{"formula": "YMnCo₄", "sg": "P6/mmm", "case": "transition: Curie", "xc": "PBE force theorem, mean field", "mean-field Curie temperature from the magnetic force theorem [K]": 1324}
{"formula": "Mn₂Rh₄AlGe", "sg": "P4/nmm", "case": "transition: Curie", "xc": "PBE force theorem, mean field", "mean-field Curie temperature from the magnetic force theorem [K]": 611}